DFT results

At the r²SCAN level, Sr$_{2}$La$_{2}$Ag$_{2}$Se$_{3}$S$_{3}$ [Cm, No. 8] shows an ω$_{max}$(Γ) of the simulation cell of 282.4 cm⁻¹ and an enthalpy of mixing ΔH$_{mix}$ from the C2/m end members SrLaAgSe$_{3}$ and SrLaAgS$_{3}$ of 17.56 meV per atom. At the r2SCAN+rVV10 level, Mg6Hf2ZrIn3 [C2/m] shows a density of states N(E) averaged over approximately E$_{F}$ ± 0.4 eV of 0.411 states/eV per atom. At the PET-OMAD-S (machine-learned potential) level, LaAlSeS [Pm, No. 6] (under biaxial strain of -1.6% in the (001) plane) (remark: without LO-TO splitting) shows a highest phonon wavenumber at q = 0 (without LO–TO splitting) of 306 cm⁻¹. At the HSE06+BSE level, Sr$_{2}$SI$_{2}$ [R-3m, No. 166] shows a binding energy of the lowest zero-momentum exciton of 0.570 eV, a lowest dipole-allowed exciton energy of 3.877 eV and a n(589 nm) with excitonic effects of 2.227. According to r²SCAN, famatinite Cu$_{3}$SbS$_{4}$ [I-42m, No. 121] has a lowest zone-center optical phonon frequency (negative if imaginary) of 73.20 cm⁻¹. According to PBEsol, CsKH$_{2}$ [R3m, No. 160] has a lowest zone-center optical phonon frequency (negative if imaginary) of 57.67 cm⁻¹, a direction-averaged optical dielectric constant of 3.176, a long-wavelength index of refraction (isotropic average) of 1.782 and an optical birefringence (extraordinary minus ordinary) of 0.034. At the HSE06+D3(BJ) level, ZnCdAl$_{2}$Br$_{8}$ [P1, No. 1] (fixed ZnCdAl$_{2}$Cl$_{8}$ cell) (remark: without LO-TO splitting) shows a highest phonon wavenumber at q = 0 (without LO–TO splitting) of 464 cm⁻¹. At the HSE06 level, BaCuAs [P-6m2, No. 187] (remark: without LO-TO splitting) shows a highest phonon wavenumber at q = 0 (without LO–TO splitting) of 177 cm⁻¹. At the r²SCAN level, Sn$_{8}$S$_{3}$SeTe$_{4}$ [R-3m, No. 166] shows a density of 5.953 g/cc, an average nearest-neighbour interatomic distance of 3.002 angstrom, an a of 8.659 angstrom, a c lattice constant of 21.07 angstrom and a mean distance between the tin site and the 6 closest atoms of 3.058 angstrom. According to PBEsol, CsAgBr2 [P4/nmm] has an E$_{form}$ of -1.18 eV atom⁻¹. At the r²SCAN level, niobium mononitride [I4$_{1}$md, No. 109] (under biaxial strain of +2.4% in the (001) plane) shows a strain energy per atom of 29.68 meV per atom and an average in-plane stress (tensile positive) of 17.56 GPa. At the PBEsol level, Co$_{3}$Ni [Pm-3m, No. 221] (under 4.5 GPa pressure) shows an average volume per atom of 10.2 Å³ per atom.